At the r²SCAN+rVV10 level, arsenic at the sulfur position (As(S)) (site 2 of 4) in HfSn₃S₈ (hafnium tin sulfide) (P2/m, #10) (12.5% As) (remark: doubtful) shows a net spin moment of the cell of 0.121 μB and a largest spin moment on one atom of 0.039 μB.